Computed values

* elemental silicon-I, Ge-Si pair (Ge_Si–Siᵢ), charge +1, spin 1/2, about Cs symmetry, nucleus: Si with 4 Si at 2.35 to 2.37 Å, 4.47 Å from the atom with the most spin: r²SCAN on HSE06 geometries (remark: this charge is never the stable one; the isotropic part lacks core polarization) isotropic hyperfine constant a(²⁹Si) -61.6 MHz, axial component b of the ²⁹Si hyperfine tensor (A∥ = a + 2b) -2.14 MHz
* 4H-carborundum, B dopant on a C site (BC), 4H polytype, charge 0, spin 1/2, on the quasi-cubic site of C, about C1 symmetry, nucleus: Si with 3 C at 1.87 to 1.90 Å and 1 B at 1.99 Å, 1.99 Å from the atom with the most spin: PBEsol on HSE06 geometries (remark: the isotropic part lacks core polarization) isotropic hyperfine constant a(²⁹Si) -24.0 MHz, axial component b of the ²⁹Si hyperfine tensor (A∥ = a + 2b) -13.8 MHz
* α-quartz silicon(IV) oxide [P3₂21], P dopant on a Si site (PSi), charge 0, spin 1/2, about C2 symmetry, nucleus: Si with 4 O at 1.60 to 1.63 Å, 3.06 Å from the atom with the most spin, mean of 2 alike: r²SCAN on HSE06 geometries (remark: this charge is never the stable one; the isotropic part lacks core polarization) isotropic hyperfine constant a(²⁹Si) 0.39 MHz, axial component b of the ²⁹Si hyperfine tensor (A∥ = a + 2b) 0.26 MHz
* beta-trisilicon tetranitride, C-C pair (CSi–CSi), charge -1, spin 1/2, about C1 symmetry, nucleus: Si with 4 N at 1.63 to 1.80 Å, 2.98 Å from the atom with the most spin: PBEsol on HSE06 geometries (remark: this charge is never the stable one; the isotropic part lacks core polarization) isotropic hyperfine constant a(²⁹Si) -52.8 MHz, axial component b of the ²⁹Si hyperfine tensor (A∥ = a + 2b) -2.55 MHz